{"formula": "AgInTe2 (silver indium telluride)", "sg": "P-4m2, tetragonal", "lab value": "AgInTe2 (I-42d): formation enthalpy = -123 kJ/mol, or -0.3187 eV/atom", "xc": "PET-MAD-S 1.6 (machine-learned potential)", "formation enthalpy [eV atom⁻¹]": -0.37}